DFT results

a two-Si-coordinated N dangling bond with extra F near the interface of Si3N4 and the polar faces of GaN (GaN(0001)/a-Si3N4, Ga face, interface 1, distance 5.4 Å into a-Si3N4) was studied in DFT (r2SCAN) (remark: one site in one model; one charge is only metastable; the glass itself may hold the carrier; a lower structure may be missing; the passivant doesn't stay bonded at the defect; the defect moves or rebonds away from this site; a nearby site is lower; a lower state of another sort isn't counted; the same calculation in HSE06 missed its lab check), where its 0/-1 trap level above the GaN valence band edge equals -0.24 eV. Ga vacancy near the pseudomorphic Al0.5Ga0.5N/GaN(0001) interface (6.2 Å deep in GaN from interface 1, the Ga-polar (0001) face of GaN in contact with Al0.5Ga0.5N, 4-fold N coordinated) was studied in HISS (remark: one site in one model; a metastable level in HSE06; a broken-symmetry spin state; the same calculation in HSE06 missed its lab check), where its +1/0 trap level above the GaN valence band edge equals 1.27 eV.